r2SCAN with spin–orbit coupling predicts that p-type conduction in sodium aluminum phosphide (Na$_3$AlP$_2$) (Ibam, #72) has a Seebeck coefficient (1e+18 cm⁻³ doping, 900 K) of 790 μV/K, a Seebeck coefficient (1e+19 cm⁻³ doping, 900 K) of 592 μV/K, a Seebeck coefficient (1e+20 cm⁻³ doping, 900 K) of 393 μV/K and a Seebeck coefficient (1e+21 cm⁻³ doping, 900 K) of 195 μV/K.